Simulation summary

- CeNaSe2 (R-3m, rhombohedral): r2SCAN meta-GGA (remark: the magnetic order is undecided) largest atomic moment 1.01 μB, magnetisation 0.00 T, lead of parallel spins over the best other order 0.0 meV per magnetic atom
- Cr7Mg16N24S (Pm, monoclinic): r2SCAN meta-GGA (remark: the magnetic order is undecided) largest atomic moment 1.10 μB, magnetisation 0.17 T